Computed values

(-111) surface of monoclinic HfO$_{2}$, hydroxylated with 2.3 terminal and 2.3 bridging OH groups per nm², after exchange of OH for Br at 0.8 per nm², recoil ejection of Hf from the surface, kick along the outward normal to the Hf atom, which has 6 Hf-O and 1 Hf-Br bonds to the surface and lies 2.12 Å below the highest atom, 1.31 nm² cell at 0 K by DFT (r2SCAN) => pre-kick mean Hf-O bond length to the surface 2.13 Å, pre-recoil Hf–Br bond distance between the kicked species and the surface 3.39 Å, Bader charge on the kicked Hf atom before the kick 2.64 e, average net atomic charge (Bader) per Br atom bonded to it before the recoil is applied -0.72 e, average net atomic charge (Bader) per O atom bonded to it before the recoil is applied -1.31 e